Calculated properties

r2SCAN meta-GGA gives monoclinic aluminum niobate (P2<sub>1</sub>/c) a unit cell dimension a of 5.418 Å, a lattice constant b of 4.605 Å, a length of lattice vector c of 5.482 Å, a density ρ of 4.911 g/cm3, a mean nearest-neighbour (NN) spacing of 1.918 Å and a cell angle beta (conventional cell) of 114.6 °.
r2SCAN meta-GGA gives B19 RhMo a unit cell dimension a of 4.410 Å, a lattice constant b of 2.738 Å, a length of lattice vector c of 4.813 Å, a density ρ of 11.36 g/cm3, a mean nearest-neighbour (NN) spacing of 2.702 Å and a minimum distance from Rh to any other atom of 2.702 Å.
r2SCAN meta-GGA predicts that tetragonal AlCuCo (I4mm) (uniaxial strain ∥ [110]: -1.2%) has a unit cell dimension a of 2.817 Å, a length of lattice vector c of 8.703 Å, a density ρ of 7.186 g/cm3, a mean nearest-neighbour (NN) spacing of 2.420 Å, a shortest Cu–neighbor distance in the first coordination shell of 2.473 Å and a longest Cu–X distance (X = first-shell neighbor) of 2.873 Å.
r²SCAN+D3(BJ) gives ZrSn2S3Se3 (P3m1) a unit cell dimension a of 3.744 Å, a length of lattice vector c of 18.20 Å, a density ρ of 4.972 g/cm3, a mean nearest-neighbour (NN) spacing of 2.632 Å, a shortest Se–neighbor distance in the first coordination shell of 2.684 Å and a longest Se–X distance (X = first-shell neighbor) of 2.689 Å.
r2SCAN meta-GGA gives monoclinic ordered MgS<sub>0.25</sub>Te<sub>0.75</sub> (Cm) (+1% isotropic strain within the (001) plane) a unit cell dimension a of 14.83 Å, a lattice constant b of 4.471 Å, a length of lattice vector c of 7.597 Å, a density ρ of 3.441 g/cm3, a mean nearest-neighbour (NN) spacing of 2.635 Å and a shortest S–neighbor distance in the first coordination shell of 2.477 Å.
r2SCAN meta-GGA predicts that Sc3InN4 (I4/mmm) (at 4.5 GPa) has a unit cell dimension a of 4.516 Å, a length of lattice vector c of 9.059 Å, a density ρ of 5.497 g/cm3, a mean nearest-neighbour (NN) spacing of 2.232 Å, a shortest N–neighbor distance in the first coordination shell of 2.188 Å and a longest N–X distance (X = first-shell neighbor) of 2.341 Å.
HSE06 hybrid DFT predicts that triclinic ordered Zn<sub>0.5</sub>Cd<sub>0.5</sub>SnP<sub>1.5</sub>As<sub>0.5</sub> (P1) (+2% isotropic strain within the (001) plane) has a unit cell dimension a of 5.953 Å, a lattice constant b of 5.974 Å, a length of lattice vector c of 7.060 Å, a density ρ of 4.794 g/cm3, a mean nearest-neighbour (NN) spacing of 2.489 Å and a shortest Cd–neighbor distance in the first coordination shell of 2.578 Å.
r2SCAN meta-GGA gives orthorhombic Ni<sub>5</sub>Ta (Cmmm) (-1.5% isotropic strain within the (001) plane) a unit cell dimension a of 3.542 Å, a lattice constant b of 10.44 Å, a length of lattice vector c of 3.678 Å, a density ρ of 11.58 g/cm3, a mean nearest-neighbour (NN) spacing of 2.464 Å and a shortest Ta–neighbor distance in the first coordination shell of 2.492 Å.